r²SCAN+U predicts that CoTiF6 (C2/m, #12) has a m_h at 20° to the (001) plane normal of 8.8 m0 and a m_h* along b of 17 m0.

HSE06 hybrid DFT gives RbAgCu2I4 (I222, #23) a theoretical minimum direct energy gap of 3.88 eV, a theoretical SOC-corrected band gap of 3.40 eV and a theoretical minimum direct band gap with spin-orbit coupling of 3.72 eV.

r2SCAN meta-GGA gives LaY2GaC (P4/mmm) a CIELAB lightness of 75, an a* value of 1, a CIE b* of -2 and a C* of 3.

r2SCAN meta-GGA predicts that ZrIr (P21/m, #11) has a density of states at the Fermi level of 0.54 per eV per atom.